DFT results

Q: What does r²SCAN+rVV10 give for the etch step *HfF5 + *O + HF(g) + H2O(g) → *HfF5-F + *O-H + H2O(g) (HF splitting its H-F bond over HfF5 and O, with H2O as the proton's relay) on fluorinated monoclinic HfO2(-111), with 18.3 F per nm² (1.31 nm² cell) (remark: other bonds change too; the saddle covers only a later part of the step; the saddle may be that of another motion; the surface is metastable, as it has a lower form)?
A: The Bader charge of the reacting Hf atom at the transition state is 2.83 e and the Bader charge of the reacting F atom at the transition state is -0.69 e.